InGa₂AlAs₄ (R3m) | PBE | a-axis lattice constant: 4.141 Å | unit-cell edge length c: 40.66 Å | density ρ: 4.794 g/cm^3 | nearest-neighbor distance averaged over all atoms: 2.507 Å